Computed values

We ran DFT (PBEsol) on AlNi3 (Pm-3m, No. 221) (L1₂ structure, shear on (111) along [11-2], all other stresses relaxed) (remark: not checked against measurements; approximate; only a few wavevectors were tested) and found that its ideal strength (true stress, limited by phonon instability) is 4.13 GPa and its critical engineering shear strain γc for the first lattice instability is 13.5 %.